GdScS3 (Pnma) by vdW-DF2 (remark: in its own antiferromagnetic order) → magnetic moment 0.00 μ_B/atom